Ta(110) with 3.3 Cl per nm² on its terrace, etch step *TaCl + *Cl → TaCl2(g) (the Ta is an adatom, and takes Cl from the terrace), 1.23 nm² cell by rev-vdW-DF2//r2SCAN+rVV10 (remark: not checked against measurements; the open-shell product is less sure) -> overall barrier (largest rise from any state to a later one, desorption included) 5.68 eV
the aqueous cleavage of the Si-Si bond of SiH2(OH)-SiH3 (a cluster model of silicon) by OH⁻, 3 further explicit waters, etchant at 1 mol/L, associative path by ωB97M-V/SMD//B3LYP-D4 (remark: this method missed its lab check) -> electronic energy of the product complex relative to the separated reactants -170.1 kJ/mol
CH3C(C)CHCC(a) → CH3C(C)CHC(a) + C(a) on Ru(0001) precovered with 11.8 × 10¹⁴ O atoms/cm², slab cell with a surface area of 1.02 nm² by r2SCAN+rVV10//rev-vdW-DF2 (remark: the same calculation in rev-vdW-DF2 missed its lab check on clean surfaces' barriers) -> activation barrier from the adsorbed reactant 1.90 eV, reverse activation barrier from the separately adsorbed products 1.01 eV, energy of the transition state less that on the clean surface, both relative to the gas 2.97 eV
the gas-phase dissociation ScOCl → ScO + Cl by CCSD(T)//ωB97X-D3(BJ) (remark: not checked against measurements) -> bond dissociation energy at 0 K 4.75 eV